HfZrPtSe6 (space group Cm, no. 8), 2D slab, 1 ML | r²SCAN+rVV10 | EA: 4.7 eV
strontium monofluorophosphate (space group P21/c, no. 14), (001) surface, 3.4 Å thick | r²SCAN | EA: 1.4 eV
In6TeS2Se3 (space group Cm, no. 8), 2D slab, 1 ML | HSE06+D3(BJ) (remark: doubtful) | EA: 4.0 eV
copper cadmium germanium selenide (space group Pmn21, no. 31), (110) surface, 10.4 Å thick | LDA | EA: 4.2 eV
GeSi4 (space group I41/amd), (001) surface, 20.5 Å film, hydrogen-capped | HSE | EA: 3.7 eV
BaMgBiH (space group P4/nmm, no. 129), (100) surface, 9.4 Å thick | EV93 | EA: 1.9 eV
AcFBrI, neutral Ac-site vacancy (V_Ac) in a sheet, 36 atoms/cell | GGA-PBEsol (remark: doubtful) | EA: 6.1 eV
Al3B2P4As (space group Cm), (010) surface, 5.3 Å film | HSE | EA: 5.1 eV
Zr2Sn3S7Se3 (space group Cm), sheet, 1 layer | LDA | EA: 5.6 eV
Ba2CdB2O6, (100) surface slab, ca. 8 Å thick, outermost barium exchanged for strontium | PBEsol+SOC | EA: 2.1 eV
HfWS4 (space group P21, no. 4), (100) surface, 11.3 Å thick | mTASK | EA: 4.6 eV
YBO2Se (space group Cmc21), (100) surface, 8.4 Å film | r²SCAN | EA: 2.2 eV